DFT results

## YSc₃Al₂N₆ in C2, +2% biaxial strain parallel to (001)
HSEsol results
remark: doubtful: the step to a band edge, which was taken from another method's bands, may not hold here
calculated band gap E_g: 1.53 eV

## Ba2Pd4PAs3 in P4mm, +1% biaxial strain in the (110) plane
DFT-PBE results
calculated band gap E_g: 0.00 eV

## Zn₂Ge₂AsP₃ in C2
HSE06@PBE results
calculated band gap E_g: 1.78 eV

## YScInN₃ in P3m1
GW (G₀W₀@PBE) results
calculated band gap E_g: 1.98 eV